bixbyite In₂O₃ in Ia3̄, Ca_{In} center, 24d Wyckoff site with 6 oxygen neighbors, average site–O distance 2.19 Å; DFT-r2SCAN; Bader charge of the Ca atom in charge state -1 1.57 e
pristine CaO(100) surface, top Ca atom (originally bonded to 5 O) carrying 1 Me2amd (the surface has 1 H on its O atoms; Me2amd = N,N'-dimethylacetamidinate), 1.37 nm² supercell; r2SCAN+rVV10; Bader charge q of the calcium atom 1.55 e; combined Bader charge of the ligands -0.84 e; outward displacement of the Ca atom 0.11 Å; shortest bond distance from the Ca atom to the surface 2.31 Å; remaining back-bond count of the Ca atom to the surface 5